{"formula": "AlAgY", "sg": "P-6m2", "case": "Y_Ag[0], 36-site supercell", "xc": "rev-vdW-DF2", "density of states within about 0.4 eV of the Fermi level [states/eV per atom]": 0.655}
{"formula": "CoFeMn2", "sg": "Cm", "xc": "GGA-PBEsol", "density of states within about 0.4 eV of the Fermi level [states/eV per atom]": 1.261}
{"formula": "GaAu4La2Ge3", "sg": "C222", "case": "Si_Ge (4-fold site), substituted fraction x = 1/9", "xc": "GGA-PBEsol", "substitution energy [eV]": -0.07}
{"formula": "Al3RuNb2", "sg": "P63/mmc", "xc": "PET-MAD-S 1.6 (machine-learned potential)", "shear modulus (Hill average) [GPa]": 87.79, "Young's modulus (Hill average) [GPa]": 225.0, "elastic constant C11 [GPa]": 267.6, "elastic constant C12 [GPa]": 104.6, "elastic constant C13 [GPa]": 131.6, "elastic constant C33 [GPa]": 276.9}
{"formula": "BiSbSeTe2", "case": "atomically thin sheet", "xc": "MGGAC", "remark": "doubtful", "ionization energy [eV]": 5.52}
{"formula": "cobalt phosphosulfide", "sg": "P21/c", "case": "(110) slab, 11.3 Å slab", "xc": "r2SCAN+rVV10", "surface energy [J/m2]": 2.11}
{"formula": "In4ZnCa5", "case": "(110)-oriented film, approximately 8 Å thick, with Tl on the outermost In sites", "xc": "GGA-PBEsol", "work function [eV]": 3.42}
{"formula": "SnZnIrSr", "sg": "R3m", "case": "(11-20) slab, 6.6 Å slab", "xc": "r²SCAN", "density of states within about 0.2 eV of the Fermi level [states/eV per atom]": 0.477}
{"formula": "Ga3Cu3Rh", "sg": "P63/m", "case": "(0001) slab, 8.2 Å slab", "xc": "r²SCAN", "surface energy [J/m2]": 1.12}
{"formula": "SnRa2", "sg": "Fm-3m", "xc": "HSE", "calculated band gap [eV]": 0.22}
{"formula": "ordered In0.875Al0.125P0.875As0.125", "sg": "Pm", "case": "V_P[0] (site 6 of 7), supercell size: 32 atoms, reference: pure elements", "xc": "r²SCAN", "formation energy [eV]": 2.83}
{"formula": "ordered Hf0.2Ti0.8S2", "sg": "P-3m1", "case": "Ti_i[0], supercell size: 60 atoms, reference: pure elements", "xc": "r2SCAN+D3(BJ)", "formation energy [eV]": -2.54}
{"formula": "Nb2MoCN2", "sg": "P3m1", "case": "Pb substituting for Nb (next to 3 C and 3 N), 1 in 8", "xc": "AM05", "remark": "doubtful: it includes the strain energy of another functional's geometry", "substitution energy [eV]": 6.29}
{"formula": "Pt5NiAl9", "sg": "R3", "xc": "GGA-PBEsol", "volume [Å³/atom]": 15.5}
{"formula": "Ga2Fe4Mn2C", "sg": "P4/mmm", "xc": "HSE", "elastic constant C13 [GPa]": 68.71, "elastic constant C33 [GPa]": 157.8, "elastic constant C44 [GPa]": 48.03, "largest spin moment on one atom [μB]": 3.554, "Poisson's ratio (Hill average)": 0.258}
{"formula": "Sc2Ge2O7", "sg": "P21/c", "xc": "M05-2X", "calculated band gap [eV]": 9.53}